formula  system  method  remark  ⁶⁷Zn quadrupolar coupling constant C_Q [MHz]
low-density non-crystalline InGaZnO4 (mass density 5.24 g/cm³)  Zn atom (bonded to 4 O; 2.37 Å from the defect) at interstitial H (charge -1; as H on metal; nearest metals Ga at 1.6 Å, Zn at 2.4 Å, Zn at 2.4 Å, Zn at 2.8 Å and In at 3.0 Å)  LAK on r²SCAN geometries  such values missed their lab check; a learned potential made the glass; usually not the lowest form at this charge  -24.7